First-principles data

interstitial O near the SiO2/Si(001) interface under 1.5% biaxial compressive strain, 0.1 Å on the Si side of interface 1, coordinated by 2 Si at charge 0 and by 2 Si at charge -2 by HSE06 hybrid DFT (remark: one site in one model; a metastable level; its rebonding leaves an atom further out short of a bond; this method missed its lab check) → Et − Ev (-1/-2), Si 0.93 eV, Ec − E(-1/-2), Si 0.02 eV, (-1/-2) charge transition level above the a-SiO2 VBM 4.48 eV, Ec − E(-1/-2), amorphous SiO2 3.00 eV